Computed values

Within r2SCAN+U+rVV10, tetragonal Tl$_3$CrCl$_5$ (space group I4/mcm) is found to have a largest atomic moment of 3.33 μB, a magnetisation of 0.00 T and a lead of parallel spins over the best other order of -4 meV per magnetic atom.
triclinic TaTcO$_4$ (space group P$\bar{1}$) was studied in DFT-r2SCAN (remark: the magnetic order is undecided), where its largest atomic moment equals 0.62 μB, its magnetisation equals 0.17 T, its size of the spin polarisation at Fermi level equals 100 % and its lead of parallel spins over the best other order equals 1 meV per magnetic atom.
tetragonal GdZnBr$_5$ (space group P4/n) was studied in DFT-r2SCAN, where its largest atomic moment equals 6.97 μB, its magnetisation equals 0.00 T and its lead of parallel spins over the best other order equals -1 meV per magnetic atom.
Within DFT-r2SCAN, monoclinic GdC$_4$ (space group C2/m) is found to have a largest atomic moment of 6.89 μB, a magnetisation of 0.00 T, a size of the spin polarisation at Fermi level of 0.0 % and a lead of parallel spins over the best other order of -23 meV per magnetic atom.